Simulation summary

We ran HSE06 on r²SCAN geometries on substitutional Mn on the In site at the P-core undissociated 60° dislocation in indium phosphide InP (space group F-43m) (Burgers vector 1/2⟨110⟩, line along ⟨110⟩, glide plane (111), core structure: glide set, with a 5/7 ring and a single period, one defect per 16.7 Å of line) (remark: not checked against measurements; includes the potential of a charged line, which depends on the cell) and found that its transition level above the bulk valence band (+2/0, at the core) is 0.86 eV and its transition level above the bulk valence band (0/-1, at the core) is 1.00 eV. We ran DFT-r2SCAN on oxygen replacing carbon at the silicon core of the Lomer edge dislocation in CSi (space group F-43m) (Burgers vector 1/2⟨110⟩, line along ⟨110⟩, glide plane (001), core structure: 5/7 ring, one defect per 12.3 Å of line) (remark: not checked against measurements; the crystal between the cell's cores is strongly sheared) and found that its transition level above the bulk valence band (+2/+1, at the core) is 1.16 eV, its transition level above the bulk valence band (+1/0, at the core) is 1.43 eV, its transition level above the bulk valence band (+2/+1, in the bulk) is 1.43 eV and its transition level above the bulk valence band (+1/0, in the bulk) is 1.69 eV.